First-principles data

hafnium titanate (HfTiO4) (Cmmm), (100) slab, O-terminated, with HfTiO2 beneath; DFT-r2SCAN; isotropic part of the surface stress tensor (positive for tension): 1.5 N/m